Computed values

At the Meep, on r2SCAN with the gap of HSE06 level, Li<sub>2</sub>Ti<sub>4</sub>O<sub>9</sub> in #11 shows an efficiency of a flat lens's zone at 365 nm of 73 %.